Task: estimate the r2SCAN result for SrZnSi in P63/mmc.
Answer: atomic volume 24 A^3/atom